Calculated properties

r2SCAN meta-GGA run on cadmium(II) oxide (P3m1, #156) finished: shortest Cd–O bond length = 2.19 Å